With PET-OMat-S (machine-learned potential), we obtain for InAlSe<sub>3</sub> (indium aluminum selenide) (space group P6<sub>3</sub>/mmc) a V/N of 25.0 Å³ per atom.
With GGA-PBEsol, we obtain for Ba<sub>3</sub>Zr<sub>2</sub>O<sub>7</sub> (barium zirconium oxide) (space group I4/mmm) a V/N of 15.8 Å³ per atom.
Calculations on Mo1 S1 Se3 W1 (space group P3m1) with GFN1-xTB (tight binding) yield a V/N of 18.8 Å³ per atom.
Calculations on Ca1 H1 Mg1 N1 (space group I4<sub>1</sub>md) ((100) biaxial strain, ε = -0.75%) with PET-OMAD-S+D3(BJ) (machine-learned potential) yield a V/N of 12.4 Å³ per atom.
With GFN1-xTB (tight binding), we obtain for As3 Ga5 P2 (space group Imm2) (+2% [010] uniaxial strain) a V/N of 23.5 Å³ per atom.
Calculations on ZrTi<sub>3</sub>Se<sub>8</sub> (zirconium titanium selenide) (space group P-4m2) with SevenNet-l3i5 (machine-learned potential) yield a V/N of 23.8 Å³ per atom.
With PET-OMAD-S (machine-learned potential), we obtain for Cu<sub>2</sub>IrGa intermetallic (space group Fm-3m) (at 10 gigapascals) a V/N of 12.1 Å³ per atom.
With GGA-PBEsol, we obtain for Hf1 O6 Si1 Sn1 (space group P1) a V/N of 15.5 Å³ per atom.